Simulation summary

MACE-MPA-0 (machine-learned potential) gives scandium oxyorthosilicate [Cmc2_1] a lowest Γ-point phonon frequency excluding acoustic modes (imaginary reported as negative) of 112.4 cm-1.
DFT (LDA) gives an isolated sheet of WMoS4 (+4% biaxial strain in its plane) a lowest Γ-point phonon frequency excluding acoustic modes (imaginary reported as negative) of 133.9 cm-1.
SevenNet-0 (machine-learned potential) gives Zr3NbO8 [R-3m] a lowest Γ-point phonon frequency excluding acoustic modes (imaginary reported as negative) of 91.96 cm-1.
DFT-PBE gives an isolated sheet of MoSSe a lowest Γ-point phonon frequency excluding acoustic modes (imaginary reported as negative) of 199.6 cm-1.
PET-OMAD-S (machine-learned potential) gives In5AlP4As2 [Cm] a lowest Γ-point phonon frequency excluding acoustic modes (imaginary reported as negative) of 49.08 cm-1.
DFT-PBE predicts that anti-Ruddlesden-Popper Sr4Sb2O [I4/mmm] has a lowest Γ-point phonon frequency excluding acoustic modes (imaginary reported as negative) of -45.32 cm-1.
PET-OMat-S (machine-learned potential) predicts that B2NP [P3m1] has a lowest Γ-point phonon frequency excluding acoustic modes (imaginary reported as negative) of 269.2 cm-1.
optB88-vdW gives hafnium nickel tin half-Heusler (-1.5% uniaxial strain along [111]) a lowest Γ-point phonon frequency excluding acoustic modes (imaginary reported as negative) of 162.4 cm-1.